{"formula": "SrCa2Ga2", "sg": "I4/mmm", "xc": "PET-MAD-S 1.6 (machine-learned potential)", "remark": "without LO-TO splitting", "top optical phonon [cm⁻¹]": 232}
{"formula": "Sc3Pt2Al", "sg": "Immm", "xc": "PET-OMat-S (machine-learned potential)", "remark": "without LO-TO splitting", "top optical phonon [cm⁻¹]": 350}
{"formula": "SrFe2ZrO6", "sg": "Pmn2_1", "xc": "rigid-ion Morse (force field)", "remark": "not the ground state; without LO-TO splitting", "top optical phonon [cm⁻¹]": 802}
{"formula": "CaPb2Te3", "sg": "P-3m1", "xc": "DFT-PBEsol", "remark": "without LO-TO splitting", "top optical phonon [cm⁻¹]": 180}
{"formula": "V7W2Mo2", "sg": "C2/m", "xc": "PET-OMAD-S (machine-learned potential)", "remark": "without LO-TO splitting", "top optical phonon [cm⁻¹]": 287}
{"formula": "FeNi2", "sg": "Cmcm", "xc": "DFT-PBEsol", "remark": "without LO-TO splitting", "top optical phonon [cm⁻¹]": 290}
{"formula": "ZrTiN", "sg": "C2/m", "xc": "DFT-PBEsol", "remark": "without LO-TO splitting", "top optical phonon [cm⁻¹]": 589}
{"formula": "AgIn8", "sg": "I4/mmm", "xc": "PET-MAD-S 1.6 (machine-learned potential)", "remark": "without LO-TO splitting", "top optical phonon [cm⁻¹]": 112}
{"formula": "LaPt2ZnSi", "sg": "P4/nmm", "xc": "DFT-PBEsol", "remark": "without LO-TO splitting", "top optical phonon [cm⁻¹]": 372}
{"formula": "BaAu3Si", "sg": "R3m", "xc": "DFT-PBEsol", "remark": "without LO-TO splitting", "top optical phonon [cm⁻¹]": 311}
{"formula": "PtIn5", "sg": "I4/mcm", "xc": "DFT-PBEsol", "remark": "without LO-TO splitting", "top optical phonon [cm⁻¹]": 179}
{"formula": "TiFeIrGa", "sg": "F-43m", "xc": "DFT-PBEsol", "remark": "without LO-TO splitting", "top optical phonon [cm⁻¹]": 260}
{"formula": "Mg3Gd2Ni2", "sg": "Cmmm", "xc": "DFT-PBEsol", "remark": "without LO-TO splitting", "top optical phonon [cm⁻¹]": 228}
{"formula": "ScTi2N3", "sg": "Immm", "xc": "PET-MAD-S 1.6 (machine-learned potential)", "remark": "without LO-TO splitting", "top optical phonon [cm⁻¹]": 586}
{"formula": "Ta7Ir6", "sg": "R-3m", "xc": "PET-OMat-S (machine-learned potential)", "remark": "without LO-TO splitting", "top optical phonon [cm⁻¹]": 260}
{"formula": "LaY5Bi6", "sg": "C2/m", "xc": "PET-OMAD-S (machine-learned potential)", "remark": "without LO-TO splitting", "top optical phonon [cm⁻¹]": 157}